First-principles data

DFT (PBEsol) predicts that HoVB4 (Pbam) has a temperature coefficient of resistivity at room temperature of 0.50 % per K, a ρ(77 K) of 2.4 μΩ·cm, a lowest 8 nm nanowire resistivity among the three axes at room temperature of 57 μΩ·cm, a current-weighted carrier mean free path ℓ (300 K) of 13 nm, a Drude scattering time τ at room temperature of 39 fs and a κ_e (Wiedemann–Franz, 300 K) of 18 W/(m K). r2SCAN meta-GGA gives Nb (Cccm) a temperature coefficient of resistivity at room temperature of 0.35 % per K, a ρ(77 K) of 6.7 μΩ·cm, a lowest 8 nm nanowire resistivity among the three axes at room temperature of 37 μΩ·cm, a current-weighted carrier mean free path ℓ (300 K) of 2.6 nm, a Drude scattering time τ at room temperature of 4.7 fs and a κ_e (Wiedemann–Franz, 300 K) of 20 W/(m K). PBEsol with spin–orbit coupling predicts that CuAgAu2 (P4/mmm, #123) has a temperature coefficient of resistivity at room temperature of 0.35 % per K, a ρ(77 K) of 0.66 μΩ·cm, a lowest 8 nm nanowire resistivity among the three axes at room temperature of 14 μΩ·cm, a current-weighted carrier mean free path ℓ (300 K) of 31 nm, a Drude scattering time τ at room temperature of 25 fs and a κ_e (Wiedemann–Franz, 300 K) of 220 W/(m K). r2SCAN meta-GGA predicts that SnNb3S6 (P6322) has a temperature coefficient of resistivity at room temperature of 0.38 % per K, a ρ(77 K) of 9.2 μΩ·cm, a lowest 8 nm nanowire resistivity among the three axes at room temperature of 73 μΩ·cm, a current-weighted carrier mean free path ℓ (300 K) of 5.0 nm, a Drude scattering time τ at room temperature of 13 fs and a κ_e (Wiedemann–Franz, 300 K) of 9.8 W/(m K). r2SCAN meta-GGA predicts that Tb4PtGa12 (Im-3m, #229) has a temperature coefficient of resistivity at room temperature of 0.35 % per K, a ρ(77 K) of 4.9 μΩ·cm, a lowest 8 nm nanowire resistivity among the three axes at room temperature of 60 μΩ·cm, a current-weighted carrier mean free path ℓ (300 K) of 11 nm, a Drude scattering time τ at room temperature of 14 fs and a κ_e (Wiedemann–Franz, 300 K) of 27 W/(m K). r2SCAN meta-GGA predicts that Y2NiCu3Ga4 (P-4m2, #115) has a temperature coefficient of resistivity at room temperature of 0.35 % per K, a ρ(77 K) of 4.0 μΩ·cm, a lowest 8 nm nanowire resistivity among the three axes at room temperature of 27 μΩ·cm, a current-weighted carrier mean free path ℓ (300 K) of 5.4 nm, a Drude scattering time τ at room temperature of 8.5 fs and a κ_e (Wiedemann–Franz, 300 K) of 35 W/(m K). r2SCAN meta-GGA gives YbPdH3 (Pm-3m) a temperature coefficient of resistivity at room temperature of 0.65 % per K, a ρ(77 K) of 0.54 μΩ·cm, a lowest 8 nm nanowire resistivity among the three axes at room temperature of 13 μΩ·cm, a current-weighted carrier mean free path ℓ (300 K) of 21 nm, a Drude scattering time τ at room temperature of 30 fs and a κ_e (Wiedemann–Franz, 300 K) of 86 W/(m K). r2SCAN meta-GGA gives SrPdCd2 (Cmcm) a temperature coefficient of resistivity at room temperature of 0.34 % per K, a ρ(77 K) of 4.8 μΩ·cm, a lowest 8 nm nanowire resistivity among the three axes at room temperature of 27 μΩ·cm, a current-weighted carrier mean free path ℓ (300 K) of 8.3 nm, a Drude scattering time τ at room temperature of 10 fs and a κ_e (Wiedemann–Franz, 300 K) of 33 W/(m K). PBEsol with spin–orbit coupling predicts that Pd3Te2 (R32, #155) has a temperature coefficient of resistivity at room temperature of 0.35 % per K, a ρ(77 K) of 2.9 μΩ·cm, a lowest 8 nm nanowire resistivity among the three axes at room temperature of 37 μΩ·cm, a current-weighted carrier mean free path ℓ (300 K) of 14 nm, a Drude scattering time τ at room temperature of 22 fs and a κ_e (Wiedemann–Franz, 300 K) of 45 W/(m K). r2SCAN meta-GGA predicts that ruthenium diboride (Pmmn, #59) has a temperature coefficient of resistivity at room temperature of 0.42 % per K, a ρ(77 K) of 2.8 μΩ·cm, a lowest 8 nm nanowire resistivity among the three axes at room temperature of 40 μΩ·cm, a current-weighted carrier mean free path ℓ (300 K) of 8.9 nm, a Drude scattering time τ at room temperature of 13 fs and a κ_e (Wiedemann–Franz, 300 K) of 26 W/(m K). r2SCAN meta-GGA gives NbW6Mo (P4/mmm, #123) a temperature coefficient of resistivity at room temperature of 0.37 % per K, a ρ(77 K) of 0.72 μΩ·cm, a lowest 8 nm nanowire resistivity among the three axes at room temperature of 20 μΩ·cm, a current-weighted carrier mean free path ℓ (300 K) of 21 nm, a Drude scattering time τ at room temperature of 20 fs and a κ_e (Wiedemann–Franz, 300 K) of 120 W/(m K). r2SCAN meta-GGA predicts that Sc3RhAl3Si2 (P-62m, #189) has a temperature coefficient of resistivity at room temperature of 0.39 % per K, a ρ(77 K) of 4.4 μΩ·cm, a lowest 8 nm nanowire resistivity among the three axes at room temperature of 61 μΩ·cm, a current-weighted carrier mean free path ℓ (300 K) of 8.4 nm, a Drude scattering time τ at room temperature of 15 fs and a κ_e (Wiedemann–Franz, 300 K) of 18 W/(m K). r2SCAN meta-GGA predicts that AuCu3-type YPd3 has a temperature coefficient of resistivity at room temperature of 0.35 % per K, a ρ(77 K) of 1.2 μΩ·cm, a lowest 8 nm nanowire resistivity among the three axes at room temperature of 19 μΩ·cm, a current-weighted carrier mean free path ℓ (300 K) of 26 nm, a Drude scattering time τ at room temperature of 32 fs and a κ_e (Wiedemann–Franz, 300 K) of 110 W/(m K). r2SCAN meta-GGA gives Rh2Ge (Pnma, #62) a temperature coefficient of resistivity at room temperature of 0.36 % per K, a ρ(77 K) of 9.9 μΩ·cm, a lowest 8 nm nanowire resistivity among the three axes at room temperature of 61 μΩ·cm, a current-weighted carrier mean free path ℓ (300 K) of 2.9 nm, a Drude scattering time τ at room temperature of 9.0 fs and a κ_e (Wiedemann–Franz, 300 K) of 12 W/(m K). PBEsol with spin–orbit coupling predicts that La3NiPt2In3 (P-62m, #189) has a temperature coefficient of resistivity at room temperature of 0.35 % per K, a ρ(77 K) of 15 μΩ·cm, a lowest 8 nm nanowire resistivity among the three axes at room temperature of 57 μΩ·cm, a current-weighted carrier mean free path ℓ (300 K) of 3.2 nm, a Drude scattering time τ at room temperature of 7.2 fs and a κ_e (Wiedemann–Franz, 300 K) of 9.7 W/(m K). r2SCAN meta-GGA predicts that DyCoC2 (Amm2, #38) has a temperature coefficient of resistivity at room temperature of 0.45 % per K, a ρ(77 K) of 5.0 μΩ·cm, a lowest 8 nm nanowire resistivity among the three axes at room temperature of 70 μΩ·cm, a current-weighted carrier mean free path ℓ (300 K) of 5.5 nm, a Drude scattering time τ at room temperature of 19 fs and a κ_e (Wiedemann–Franz, 300 K) of 13 W/(m K).